## Ir(CH₂CHCH₂)₃* → Ir(CH₂CHCH₂)₂(CH₂CHCH)* + H* on Ir(111)
harmonic transition-state theory on optB88-vdW//rev-vdW-DF2 results
remark: the same calculation in rev-vdW-DF2 missed its lab check on barriers
log10 of the forward rate constant in s⁻¹ at 200 °C: 9.9
log10 of the forward rate constant in s⁻¹ at 300 °C: 10.4
log10 of the forward rate constant in s⁻¹ at 400 °C: 10.7
common logarithm of the rate constant of the back reaction in s⁻¹ per site, at 300 °C and unit coverages: -11.3

## reaction Rh(cod)(Cp)* + O* → Rh(cod)* + cyclo[CH(O)CHCHCHCH]* on Rh(111) precovered with 7.6 O per nm², 1.57 nm² cell, cod: 1,5-cyclooctadiene
harmonic transition-state theory on r2SCAN+rVV10//rev-vdW-DF2 results
remark: the same calculation in rev-vdW-DF2 missed its lab check on clean surfaces' barriers; the layer rearranges into a higher form than its reference, and a lower one may exist; the layer has a lower arrangement that the search missed; the barrier may be too high, as the path starts above the reactants' lowest state; the search may have missed a lower arrangement of the layer; the barrier may be too low, as DFT didn't follow the whole path; the path may rise further; only an estimate, as no saddle converged; the slab's lower magnetic state isn't used; may be too fast, as any rise to the separated fragments isn't counted
log10 of the site-normalized forward rate constant in s⁻¹ at unit coverages, 200 °C: -6.2
log10 of the site-normalized forward rate constant in s⁻¹ at unit coverages, 300 °C: -3.0
log10 of the site-normalized forward rate constant in s⁻¹ at unit coverages, 400 °C: -0.8

## (CH₃)₂NNH₂(ads) → CH₃N(CH₂)NH₂(ads) + H(ads) on Mo(110) at an I precoverage of 5.3 nm⁻², 1.12 nm² cell
harmonic transition-state theory on optB88-vdW//rev-vdW-DF2 results
remark: the same calculation in rev-vdW-DF2 missed its lab check on clean surfaces' barriers; the barrier may be too high, as the path starts above the reactants' lowest state; may be too fast, as any rise to the separated fragments isn't counted
log10 of the forward rate constant in s⁻¹ at 200 °C: 3.2
log10 of the forward rate constant in s⁻¹ at 300 °C: 4.7
log10 of the forward rate constant in s⁻¹ at 400 °C: 5.8

## HCl* → Cl* + H* on Cl-precovered Ru(0001) (6.9 Cl atoms/nm²), 1.02 nm² cell
harmonic transition-state theory on RPBE//rev-vdW-DF2 results
remark: an adsorbed state may be short-lived; the saddle is mainly another motion than the bond's breaking
log10 of the forward rate constant in s⁻¹ at 200 °C: 4.2
log10 of the forward rate constant in s⁻¹ at 300 °C: 5.7
log10 of the forward rate constant in s⁻¹ at 400 °C: 6.7